{"formula": "trigonal PtGeSb2Te5", "sg": "P3m1", "case": "Sn incorporated on the Sb sublattice (Sn(Sb)) (site 1 of 2), 25% Sn doping", "xc": "DFT-LDA", "density of states within about 0.4 eV of the Fermi level [states/eV per atom]": 0.461}
{"formula": "Bi3Sb2AsSe3Te6", "case": "sheet", "xc": "rVV10", "remark": "doubtful", "electron affinity [eV]": 4.94}
{"formula": "monoclinic VF4 (vanadium(IV) fluoride)", "sg": "P21/c", "case": "nanosheet, 2 ML", "xc": "DFT-LDA", "net magnetic moment [μB per atom]": 0.20}
{"formula": "pyrite-type ruthenium ditelluride", "case": "(001) surface, 9.6 Å thin film", "xc": "PET-MAD-S 1.6 (machine-learned potential)", "surface energy [J/m²]": 0.92}
{"formula": "triclinic Li9Al4 intermetallic", "sg": "P-1", "case": "(100) surface, 8.7 Å thin film", "xc": "GGA-PBE", "surface energy [J/m²]": 0.91}
{"formula": "B20 CoSi", "sg": "P213", "case": "(001) surface, 4.4 Å film", "xc": "WC", "work function [eV]": 4.49, "expt.": "CoSi (P213): work function = 4.87 eV (polycrystal)"}
{"formula": "Ge2SiN4", "sg": "I-42d", "case": "V substituting for Si, 1 in 4", "xc": "DFT-LDA", "net spin moment of the cell [μB]": 1, "largest spin moment on one atom [μB]": 1.012}
{"formula": "InGaS2", "sg": "P3m1", "case": "sheet, 1 layer", "xc": "PBE+D3(BJ)", "remark": "doubtful", "ionization potential [eV]": 6.55}
{"formula": "PbCdTe2", "sg": "R-3m", "case": "(11-20) surface, 9.0 Å film", "xc": "AM05", "remark": "doubtful", "work function [eV]": 4.91}
{"formula": "L12 NaPb3", "case": "(111) surface, 14.0 Å thin film", "xc": "r²SCAN", "work function [eV]": 3.65}
{"formula": "face-centered cubic nickel", "case": "(001) surface, 8.7 Å thin film", "xc": "GGA-PBEsol", "work function [eV]": 5.05, "expt.": "work function = 5.22 eV ((001) face)"}
{"formula": "scandium indium nitride ScInN2", "case": "(11-20) surface slab, thickness of about 7 Å, with substitution of the outermost Sc by Y", "xc": "HSE", "calculated smallest direct gap [eV]": 2.205}
{"formula": "GeBiSbSe4", "sg": "R3m", "case": "sheet, 1 layer", "xc": "DFT-LDA", "cleavage energy [J/m²]": 0.37}
{"formula": "HfSiO4", "sg": "Cmmm", "case": "neutral Si vacancy, 24-atom cell", "xc": "GGA-PBE", "calculated widest gap near the Fermi level [eV]": 2.656, "calculated gap between filled and empty levels [eV]": 0.000, "expt.": "undoped HfSiO4 (amorphous): band gap = 6.0 eV"}
{"formula": "Janus SnSSe", "sg": "P3m1", "case": "sheet, 2 layers", "xc": "DFT-LDA", "calculated smallest direct gap [eV]": 1.151}
{"formula": "monoclinic In4Se3S", "sg": "Cm", "case": "nanosheet, 2 ML", "xc": "PBE+D3(BJ)", "hole mass (harmonic mean over directions) [m_e]": 1.803}